Computed values

| crystal | case | theory | Ge–Si(leaving group) distance [Å] | imag. freq. (abs. value) [cm-1] |
|---|---|---|---|---|
| TS1 of aqueous Ge-Si oxidation by ClO⁻ in the SiGe cluster model Ge(OH)$_{3}$-SiH$_{3}$ | 3 further explicit waters, etchant at 1 mol/L, multistep oxidation; at this point: Si-O forms | B3LYP-D4/C-PCM | 2.411 | 73 |
| second transition state in the aqueous oxidation of the Ge-Si bond of Ge(OH)-Si at a corner of a ten-atom cage cut from silicon and capped with H, as on a (111) face, with Si elsewhere (a cluster model of SiGe) by H2O2 | 3 further explicit waters, etchant at 1 mol/L, multistep oxidation; at this point: Ge-Si breaks | B3LYP-D4/C-PCM | 2.900 | 58 |